Calculated properties

| Formula | Space group | Theory | Theoretical lowest direct bandgap [eV] |
|---|---|---|---|
| Ba2LaSbO6 | No. 225 | LC-ωPBE | 11.41 |
| LuF3 | Pm-3m | HSE06@PBE | 9.478 |